With r2SCAN+rVV10, we obtain for Pca2₁ HfO₂ with 6.25% Sc on cation sites, compensated by vacancies on 1.56% of O sites (0% biaxial strain relative to the polar phase's (111) plane, lowest-energy orientation for this phase, one Hf₃₀Sc₂O₆₃ SQS cell) a Q_Bader(Sc), mean of 2.12 e, a Q_Bader(Hf), mean of 2.73 e and a Q_Bader(O), mean of -1.37 e.